DFT results

Pd4Se [P-421c], +0.5% uniaxial strain along [001]
functional: GGA-PBE
average DOS within approximately ±0.2 eV of the Fermi level: 0.492 states/eV per atom
total energy per atom referenced to zero strain: 0.088 meV/atom
uniaxial stress σ (positive in tension): 0.356 GPa

CoNiSi4 [R-3m]
functional: GGA-PBEsol
V/N: 13 Å³/atom

CdGaAlSe4 [I-4, No. 82]
functional: r2SCAN+D4
directionally averaged hole effective mass (harmonic mean): 0.970 m_0

HfTiC2 [Cmmm, No. 65]
functional: LDA
formation energy from the elements: -0.1 eV/atom

Ba2CuWSe6 [I4/m, No. 87]
functional: GGA-PBEsol
formation energy from the elements: -0.8 eV/atom

BaCl2 [Pnma, No. 62]
functional: PET-OMat-S+D3(BJ) (machine-learned potential)
lowest optical phonon frequency at Γ (imaginary shown as negative): 33.77 cm^-1

Sc2LuAlO6 [P-6m2, No. 187], pressure: 3 GPa
functional: r²SCAN
volume strain εV: -1.612 %

GaAlSb2 [Cm, No. 8]
functional: PET-OMat-S+D3(BJ) (machine-learned potential)
B0: 50 GPa

double perovskite Ba2ScNbO6 [Fm-3m, No. 225]
functional: RPBE
theoretical bandgap: 2.6 eV

Ti2Ta3NbN6 [P-6m2, No. 187]
functional: SevenNet-l3i5 (machine-learned potential)
V/N: 11 Å³/atom

BaAl2HfO6 [P4/mmm, No. 123]
functional: GGA-PBEsol
V/N: 10 Å³/atom

Ru2Co3Ni3 [P-4m2, No. 115]
functional: SevenNet-l3i5 (machine-learned potential)
formation energy from the elements: 0.1 eV/atom

B2NAs [Amm2, No. 38]
functional: r2SCAN+D3(BJ)
lattice parameter a: 7.216 Å
b-axis lattice constant: 2.914 Å
c-axis lattice parameter: 15.52 Å
ρ: 3.374 g cm⁻³
mean NN distance: 1.607 Å

WMoS4 [P-6m2, No. 187]
functional: PBE+D3(BJ)
ρ: 6.517 g cm⁻³
mean NN distance: 2.403 Å
lattice parameter a: 3.151 Å
c-axis lattice parameter: 12.09 Å
mean distance d_avg of the 6 nearest atoms from the W site: 2.407 Å

KBiNb2O6 [Amm2, No. 38]
functional: GGA-PBE
remark: doubtful: it includes the strain energy of another functional's geometry
formation energy from the elements: -2.1 eV/atom

Al3PAsSb [P3m1]
functional: GGA-PBEsol
B0: 68 GPa